Computed values

formula	symmetry	case	functional	electron band mass [mₑ]
C2H7N3O2	P-1	at 3 GPa	DFT-LDA	2.73